Simulation summary

According to PBE, ordered Cd0.75Zn0.25Te0.25S0.25Se0.5 (Pm, monoclinic) (3:3 superlattice) (remark: doubtful: it includes the strain energy of another functional's geometry) has a formation enthalpy of -0.56 eV atom⁻¹.

At the MACE-MPA-0 (machine-learned potential) level, Cs2WBr3Cl3 (R3m, rhombohedral) (1:1 superlattice) shows a formation enthalpy of -1.42 eV atom⁻¹.